When HCOOH adsorbed on H-terminated Si(100)-(2×1) with one H per dimer atom (undissociated, 0.85 molecules/nm²) is calculated with r2SCAN+rVV10 (remark: at best metastable, as a reacted form is lower in r2SCAN+rVV10), the sum of the net atomic Bader charges over the adsorbate is -0.04 e and the vacuum level shift upon adsorption is -0.23 eV.
We ran r²SCAN on a single F-for-O substitution in an amorphous oxide with cation composition In:Ga:Zn = 3:2:1 (total charge +1, fluoride configuration, first shell of F: Ga/In/In at 2.09/2.26/2.32 Å) (remark: a learned potential made the glass) and found that its maximum harmonic wavenumber ν̃_max of the defect atoms, host held fixed is 320 cm^-1 and its net atomic charge of that F from Bader analysis is -0.80 e.